First-principles data

We ran r²SCAN's bands and phonons, by Fröhlich's formula on ZnAlAsSe (R3m, #160) and found that its Fröhlich coupling constant α of the more strongly coupled carrier (r2SCAN phonons) is 0.5.